Calculations on the initial uptake of MoCl5 after the inhibitor trimethoxy(propyl)silane (100 Pa; a layer with a one-molecule gap in each cell wherever it stays) on amorphous MoO3 with 4.1 OH per nm² (a model of molybdenum's native oxide) versus amorphous SiO2 with 4.1 OH per nm² (precursor at 10 Pa) with transition-state theory on HSE06-D3(BJ)//r2SCAN+rVV10 (no better than guessing on published processes) (remark: r2SCAN+rVV10 missed its lab check on sticking probabilities; first steps on ideal surfaces, not a film's selectivity; one patch of a glass that a learned potential made; the limits are for a further step that takes 1 s or no time; the slab has a lower form; this approach missed its lab check on selectivity; uptake on SiO2 may be too low; uptake on oxidised Mo is rough) yield a lower limit of the base-10 logarithm of the rate of uptake on oxidised Mo relative to that on SiO2 at 250 °C of -4.1, a lower limit of the base-10 logarithm of the rate of uptake on oxidised Mo relative to that on SiO2 at 400 °C of -3.3, a lower limit of the base-10 logarithm of the rate of uptake on oxidised Mo relative to that on SiO2 at 550 °C of -2.7, an upper bound of the log10 uptake-rate ratio of oxidised Mo to SiO2 at 250 °C of -1.7, an upper bound of the log10 uptake-rate ratio of oxidised Mo to SiO2 at 400 °C of -1.5 and an upper bound of the log10 uptake-rate ratio of oxidised Mo to SiO2 at 550 °C of -1.2.